Computed values

formula	symmetry	system	method	ground-state partial charge on hafnium from Bader analysis [e]	Δq_Bader(Hf) relative to the pristine bulk [e]
monoclinic HfO2	P21/c	Rh on Hf's site, charge -3, atom: Hf with 7 O at 2.06 to 2.31 Å and 1 Rh at 2.70 Å, 2.7 Å from the defect	r2SCAN	2.56	-0.09